{"formula": "Ru self-diffusion along the coincidence interface of Ru(0001) with Si-terminated 3C-SiC(111)", "case": "4:3 lattice match, 30° rotation, strains of 1.4% and 1.4% in SiC", "xc": "PBEsol", "remark": "the same calculation in r2SCAN missed its lab check; an idealized interface", "migration barrier of the Ru vacancy (along [2-1-10]) [eV]": 1.62, "migration barrier of the Ru vacancy (along [01-10]) [eV]": 1.62, "migration barrier of the Ru self-interstitial (along [2-1-10]) [eV]": 1.29, "migration barrier of the Ru self-interstitial (along [01-10]) [eV]": 1.29}
{"formula": "amorphous SiO2 with 4.1 OH/nm²", "case": "reaction O-H* + Hf(OtBu)4 → O-Hf(OtBu)3* + tBuOH (Hf(OtBu)4 = tetrakis(tert-butoxo)hafnium) at a full inhibitor layer of bis(dimethylamino)dimethylsilane (bound by SiMe2(NMe2)2 + H* → SiC4H12N* + C2H7N; 2.1 per nm²), 10 Pa gas pressure, 1.45 nm² cell", "xc": "transition-state theory on ωB97M-V//r2SCAN+rVV10", "remark": "not checked against measurements; crowded by its periodic images; one patch of a glass that a learned potential made; the slab has a lower form; with estimated vibrations", "Arrhenius activation energy of the reaction from the adsorbed state (250 °C) [eV]": 1.27, "log10 of the rate constant of the reaction from the adsorbed state in s⁻¹ (250 °C)": -1.4}